Calculated properties

When PbCaLi [P-6m2] is calculated with r2SCAN, the ρa(300 K) is 54 μΩ-cm and the c-axis resistivity at 300 K is 52 μΩ-cm. When TiW3 [P4/mmm] is calculated with PBEsol+SOC, the ρa(300 K) is 9.5 μΩ-cm and the c-axis resistivity at 300 K is 9.8 μΩ-cm. We ran r2SCAN on Ni4HoB [P6/mmm] and found that its ρa(300 K) is 29 μΩ-cm and its c-axis resistivity at 300 K is 10 μΩ-cm. We ran PBEsol+SOC on La2IrIn8 [P4/mmm] and found that its ρa(300 K) is 18 μΩ-cm and its c-axis resistivity at 300 K is 52 μΩ-cm.